Computed values

At the HSE06 ΔSCF on r²SCAN+rVV10 geometries level, a surface In atom (bonded to 5 O, and to Cl of the adsorbate; 0.9 Å below the adsorbate-free surface's top heavy atom; one of 2 alike) beside reacted HCl (split into Cl (on In) and H (on O)) on bare bixbyite In2O3(111) (coverage 0.56 per nm²) (remark: its lab check passed, but had no case like this; other products may be lower) shows an In 3d5/2 BE shift from the substrate signal of 0.23 eV.
At the r²SCAN ΔSCF on r²SCAN+rVV10 geometries level, an In atom (bonded to 4 W of the surface) of reacted InCl3 (split into In (on W) and 3 × Cl (on W)) on bare W(110) (coverage 0.88 per nm²) (remark: not checked against measurements; other products may be lower) shows a XPS chemical shift of In 3d5/2 vs. In bonded to 3 Cl in InCl3(g) (adsorbate-free surface work function added) of -5.26 eV, an initial-state In 3d5/2 binding energy shift (vs. In bound to 3 Cl in gaseous InCl3, work function of the adsorbate-free surface added) of -1.58 eV and a final-state (FS) term of the In 3d5/2 CLS (ref. In bound to 3 Cl in InCl3 gas, adsorbate-free surface WF added) of -3.68 eV.
According to r²SCAN ΔSCF on r²SCAN+rVV10 geometries, a surface In atom (bonded to 2 As, and to F and Cl of the adsorbate; 0.7 Å below the adsorbate-free surface's top heavy atom) beside reacted ClF3 (split into Cl (on As and In), F (on Ga), F (on In) and F (on Ga and In)) on bare In0.5Ga0.5As (110) substrate (surface coverage 0.69 nm⁻²) (remark: its lab check passed, but had no case like this; the alloy is an ordered stand-in; other products may be lower) has an In 3d5/2 BE shift from the substrate signal of 0.61 eV, an In 3d5/2 BE shift from the substrate line (initial-state part only) of 0.24 eV and a final-state relaxation term in BE(In 3d5/2) − BE(substrate In 3d5/2) of 0.37 eV.